First-principles data

| compound | symmetry | case | method | remark | result |
|---|---|---|---|---|---|
| a-In-Zn-O (cation ratio In:Zn = 1:2) | - | O atom (bonded to 1 In and 2 Zn; 3.59 Å from the defect) at an O vacancy (charge +2; the missing O was bonded to 2 In and 2 Zn; nearest metals In at 2.2 Å, Zn at 2.3 Å, Zn at 2.4 Å, In at 2.6 Å and Zn at 3.4 Å) | HSE06 on r²SCAN geometries | such values missed their lab check; a learned potential made the glass; includes a lasting rearrangement of the glass | ¹⁷O quadrupolar coupling constant C_Q 5.26 MHz |
| amorphous Al2O3 with 7.2 OH/nm² | - | reaction WF6 → WF5* + F* at a full inhibitor layer of acetic acid (bound by AcOH + OH* → C2H3O2* + H2O; 5.4 per nm²), less one molecule per cell,, 1.11 nm² cell, gas at 10 Pa | transition-state theory on r²SCAN+rVV10 | not checked against measurements; a higher saddle may lie on the way; a surface atom is drawn up, over an unknown barrier; from a constrained structure, not a true saddle; one patch of a glass that a learned potential made; the reference layer relaxed to a lower form; the slab has a lower form; the top may be a constrained point on the way into the layer; with estimated vibrations | log10 A (s⁻¹), reaction from the adsorbed state, 400 °C 11.0; log k (base 10, k in s⁻¹) for the surface reaction from the adsorbed state at 400 °C -7.4 |
| polar o-phase (Pca21) ZrO2 (101) film with 8 layers of metal ions and vacuum on both sides | - | polar axis c, 1×2 cell, with 3 × (OH⁻ added on the positive face and H⁺ added on the negative face) per 74 Å² cell | r²SCAN+rVV10 | not checked against measurements; sensitive to the arrangement of H; the k-mesh can miss a band edge | electron affinity (EA) based on the bulk conduction band edge, on the face with positive polarisation charge 2.07 eV; bulk-referenced electron affinity (negative polarization face) 1.15 eV |
| VO2(OH) → VO(OH) + O (gas phase) | - | - | ωB97M-V//ωB97X-D3(BJ) | not checked against measurements; unsure, as CCSD(T) disagrees | D_0 5.25 eV |
| O diffusion in bulk Mo | - | - | r2SCAN | this method missed its lab check | substitutional O energy relative to the most stable O site there 0.30 eV; relative stability of the O interstitial (energy above the lowest-energy O state there) 0.00 eV |
| dissociation of adsorbed MoO(OH)Br2 into adsorbed MoOBr2 and OH on the Si-terminated Mo3Si(110) surface | - | - | RPBE//rev-vdW-DF2 | - | activation energy (Ea) relative to the adsorbed reactant state 0.25 eV |
| single Ta adatom on a free-standing pristine hexagonal SiO2 bilayer | - | - | r²SCAN+rVV10 | this method missed its lab check; a lower path may be missing | penetration transition-state energy vs. free atom 0.42 eV; energy of the penetration transition state referenced to bulk Ta 8.72 eV |
| an adlayer of atomic Br on Si-terminated C49-TiSi2(021) (axes a < c < b) | - | 1.36 nm² cell | rev-vdW-DF2 | not checked against measurements; the surface itself rearranges | average formation energy per adsorbate with respect to Br2 gas, 8.8 adsorbates/nm² -1.64 eV; average formation energy per adsorbate with respect to Br2 gas, 9.6 adsorbates/nm² -1.56 eV |
| a free-standing (101) film of 8 cation layers cut from polar orthorhombic (Pca21) Hf0.5Zr0.5O2 | - | polar axis c, Hf and Zr in alternate planes, 1×2 cell, with 1 × (F⁻ added on the positive face and O replaced by F on the negative face) per 74 Å² cell | r²SCAN+rVV10 | not checked against measurements | cation interlayer relaxation Δd_7,8 vs. bulk (counted from the P+ surface) -10.4 % |
| isolated Mo adatom on 2 ML of pseudomorphic Ta on W(110) | - | - | r²SCAN+rVV10 | the added element's arrangement is assumed | shortest adatom–Ta bond length at the saddle point of the hop with the lowest activation energy 2.44 Å; height h at the TS of the most favorable hop, above the top atom of the clean surface 1.89 Å; q_Bader at the saddle point of the easiest hop -0.35 e; size of the adatom's Hirshfeld spin moment at the activated state of the easiest hop 1.02 μ_B |
| Ir(111), with a quarter layer of O in fcc hollows (2×2), after adsorbing 11.8 Cl per nm² | - | removal of one surface atom as IrCl3(g), 1.02 nm² cell | r²SCAN+rVV10 | not checked against measurements; a rebuilt layer, which a real surface needn't reach; an upper bound; r2SCAN+rVV10's magnetism here may be an artefact | energy required for removal at the least strongly held site found, any ligands being taken from the surface 3.97 eV |
| amorphous SiO2 with an OH coverage of 4.1 nm⁻² | - | etch step (*O)2SiF2 + HF(g) → (*O)SiF3 + *OH (HF breaking the Si-O back bond, with a neighbouring group of the surface as the proton's relay; once the site has reacted with 1 HF), at a site where one Si atom starts bonded to F at 1.57, F at 1.57, O at 1.61, O at 1.61 Å, 1.45 nm² cell | transition-state theory on ωB97M-V//r²SCAN+rVV10 with a CCSD(T) cluster correction | r2SCAN+rVV10 missed its lab check on barriers; a higher saddle may lie on the way; one patch of a glass that a learned potential made; one site of one small amorphous model; the surface is metastable, as it has a lower form | base-10 logarithm of the forward rate per unoccupied site in s⁻¹, from the gas at 1 Torr, 250 °C -10.8; base-10 logarithm of the forward rate per unoccupied site in s⁻¹, from the gas at 1 Torr, 600 °C -5.8; log10 of the rate coefficient in s⁻¹ for crossing the activation barrier from the adsorbed state, 25 °C -21.6; log10 of the rate coefficient in s⁻¹ for crossing the activation barrier from the adsorbed state, 250 °C -7.5; log10 of the rate coefficient in s⁻¹ for crossing the activation barrier from the adsorbed state, 600 °C -0.1 |
| isolated neutral La–Pt diatomic system | - | lowest electronic state found, the interaction energy over the bare nuclei's repulsion | scalar-relativistic r²SCAN | not checked against measurements; r2SCAN's free La atom has a configuration that isn't the lowest in ωB97M-V; lacks spin-orbit coupling, which matters here | screening function at an interatomic distance of 1.2 Å 0.00231; screening function at an interatomic distance of 1.3 Å 0.00153; screening function at an interatomic distance of 1.4 Å 0.000981; screening function at an interatomic distance of 1.5 Å 0.000600; screening function at an interatomic distance of 1.6 Å 0.000333; screening function at an interatomic distance of 1.8 Å 1.09e-05 |
| V | Im-3m | interstitial C, under 1 bar each of CH4 and H2, if no compound forms | PBEsol on rescaled r²SCAN geometries | the same calculation in r2SCAN missed its lab check on heats of solution; run without spin, though r2SCAN would give the crystal moments; beyond the dilute limit, so only a formal value | common logarithm of the equilibrium C-to-host atom ratio in solid solution at 100 °C 7.3; common logarithm of the equilibrium C-to-host atom ratio in solid solution at 400 °C 6.5; common logarithm of the equilibrium C-to-host atom ratio in solid solution at 800 °C 6.4 |
| low-density amorphous InGaZnO4 (4.75 g/cm³) | - | O atom (bonded to 1 In, 1 Ga and 2 Zn; 2.60 Å from the defect) at an O vacancy holding two H (charge +2; as one H on metal and a hydroxyl; the missing O was bonded to 2 In, 1 Ga and 1 Zn; nearest metals Ga at 1.9 Å, In at 2.2 Å, In at 2.6 Å, Zn at 2.6 Å and Zn at 3.5 Å) | r2SCAN | such values missed their lab check; a learned potential made the glass; the sign means little, as η is near 1 | ¹⁷O quadrupolar coupling constant C_Q -2.45 MHz; asymmetry parameter of the nuclear quadrupole interaction 0.96 |
| Co(CH2CCH2)(a) → Co(a) + CH2CCH2(a) on the (0001) face of cobalt | - | - | optB88-vdW//rev-vdW-DF2 | this method puts whole depositions too far uphill; the program warned about an electronic state | energy change of the surface reaction, each species adsorbed on its own 0.18 eV |